Simulation summary

Crystal	Space group	Case	Theory	Remark	Result
NiAl (nickel monoaluminide)	Pm3̄m, No. 221	tensile axis [100], superimposed isotropic tension held at 2 GPa, remaining stresses relaxed, with the hydrostatically expanded crystal as the stress and strain reference	r2SCAN	not checked against measurements; approximate; only a few wavevectors were tested	true stress at the onset of the first instability (elastic) 29.6 GPa; critical engineering tensile strain ε_c for the first lattice instability 38.1 %
Al₃Sc (scandium trialuminide)	Pm3̄m, No. 221	L12 phase, under P = 4 GPa, tensile loading along [111], remaining stress components relaxed, stress and strain referred to the hydrostatically compressed state	r2SCAN	not checked against measurements; approximate; only a few wavevectors were tested	σ_true at first loss of stability (by phonon softening) 20.0 GPa; critical engineering tensile strain ε_c for the first lattice instability 17.0 %
AuSn	P63/mmc	NiAs-type structure, in shear on (10-10) along [-12-10], other stresses relaxed	r2SCAN	not checked against measurements; approximate; only a few wavevectors were tested	σ_true at first loss of stability (by phonon softening) 3.19 GPa; critical engineering shear strain γ_c for the first lattice instability 30.1 %